PET-OMat-S (machine-learned potential) predicts that ScSeH (space group P-6m2) (remark: without LO-TO splitting) has a highest zone-center phonon of 1017 cm-1. PBEsol predicts that ZrHf2CN2 (space group P3m1) (-1.5% uniaxial strain along [11-20]) (remark: without LO-TO splitting) has a highest zone-center phonon of 614 cm-1. PBEsol predicts that PbCd2ZnSe4 (space group Pm) (+2.4% biaxial strain in the (001) plane, other dimensions held) (remark: without LO-TO splitting) has a highest zone-center phonon of 202 cm-1. MACE-MPA-0 (machine-learned potential) gives Co2ZrP2 (space group I4/mmm) (remark: without LO-TO splitting) a highest zone-center phonon of 410 cm-1. PET-OMat-S (machine-learned potential) gives AuNaS (space group Cmcm) (remark: without LO-TO splitting) a highest zone-center phonon of 352 cm-1. r2SCAN gives GeSi6C (space group P3m1) (on the lattice of SnSi6C) (remark: without LO-TO splitting) a highest zone-center phonon of 607 cm-1. r2SCAN gives HfSeH2 (space group R3m) (-0.75% biaxial strain in the (0001) plane) (remark: without LO-TO splitting) a highest zone-center phonon of 1431 cm-1. HSE06 predicts that ZnCoZr (space group Cmcm) (remark: without LO-TO splitting) has a highest zone-center phonon of 254 cm-1.